Q: What does PET-OMat-S (machine-learned potential) give for Co1 Ta2 W1 (Fm-3m)?
A: The K0 is 206 GPa.

Q: What does PET-OMat-S (machine-learned potential) give for Br1 Cl1 Cs1 I1 Sn1 (Pmmm) ((1+1) SL)?
A: The K0 is 19 GPa.